Compound; Space group; Case; Method; Remark; Result; observed
monoclinic Cd₂Zn₂TeSe₃; C2; -; r2SCAN+rVV10; -; formation enthalpy -0.70 eV atom⁻¹; -
rhombohedral Ca₃MoO₆(112̄0) slab; R3̄; -; DFT-r2SCAN; may be polar; surface energy σ 1.81 J/m²; -
monoclinic PdSO₃; P2₁/m; -; vdW-DF3-opt2; -; net spin moment 0.00 Bohr magnetons per atom; -
tetragonal YPd₁₅Sn₄; P4/mmm; -; DFT-r2SCAN; -; "crystal density 11.01 g/cm^3; energy relative to the most stable decomposition products 2 meV per atom; cohesive energy E_c 4.49 eV atom⁻¹; density of states at the Fermi level 0.13 per eV per atom"; -
normal spinel MgAl₂O₄; -; -; DFT-HSE06; -; calculated direct gap E_g^dir 7.19 eV; -
Fe7Al; Im-3m; -; DFT-r2SCAN; -; atomic volume 11.9 Å3/atom; -
orthorhombic Ba₂Sb₂O₇; Imma; -; G0W0 with spin-orbit coupling; -; calculated energy band gap 3.38 eV; -
PbMgO3; R-3; -; DFT-r2SCAN; -; compression modulus 138 GPa; -
tetragonal Fe₅Al₄Si; P4/mmm; -; DFT-r2SCAN; -; formation enthalpy -0.23 eV atom⁻¹; -
cubic Sc₄C₃; I4̄3d; -; DFT-r2SCAN; -; formation enthalpy -0.64 eV atom⁻¹; -
orthorhombic SiTe; Cmc2₁; -; r2SCAN+rVV10; -; net spin moment 0.00 Bohr magnetons per atom; -
tetragonal SnGeO₄; I4̄; -; DFT-r2SCAN; -; compression modulus 20 GPa; -
perovskite CaSnO₃(140) slab; -; -; DFT-r2SCAN; -; surface energy σ 1.51 J/m²; -
zinc-blende AlAs; F4̄3m; -; r2SCAN+rVV10; -; compression modulus 77 GPa; bulk modulus 77 GPa (zincblende)
tetragonal CuGa₂AsS₂(001) slab; I4̄m2; -; r2SCAN+rVV10; may be polar; surface energy σ 1.45 J/m²; -
CuC3N4H5S; P21/c; -; r2SCAN+rVV10; -; "shear modulus G 12 GPa; E-modulus 29 GPa"; -
rhombohedral Sc₂(CN₂)₃; R3̄c; -; DFT-HSE06; -; calculated energy band gap 4.67 eV; -
Mo2MnB2; P4/mbm; (100) surface; DFT-r2SCAN; -; surface energy σ 3.18 J/m²; -
Zr3Te2; I4/mmm; (001) surface; DFT-r2SCAN; -; surface energy σ 0.07 J/m²; -
monoclinic Pt₂SnSb₃(101̄) slab; Pm; -; DFT-r2SCAN; -; surface energy σ 0.97 J/m²; -
orthorhombic Sr2Si; Pnma; -; DFT-HSE06; -; calculated direct gap E_g^dir 0.79 eV; -
tetragonal CaSeO₄; I4₁/a; -; DFT-r2SCAN; -; atomic volume 12.4 Å3/atom; -
tetragonal Ba₃Al₂O₅F₂; I4/mmm; -; AFQMC on cohesion (with the RPA's size correction); -; "atomisation energy per atom calculated with AFQMC 5.74 eV atom⁻¹; correlation share of E_coh 32 %"; -
monoclinic As₄Se₄; P2₁/c; -; HSE06+D3; -; "calculated direct gap E_g^dir 1.90 eV; crystal density 5.23 g/cm^3; energy relative to the most stable decomposition products 14 meV per atom"; density 4.811 g/cm³ (monoclinic)